Computed values

Calculations on Fe2CoNi3 in P-3m1 with PBEsol yield an incompressibility of 213 GPa.